First-principles data

NbRhPtPd [I-4m2] by HSE => bulk modulus 260 GPa
IrCoPtAl [P4mm] by PET-OMat-S (machine-learned potential) => bulk modulus 199 GPa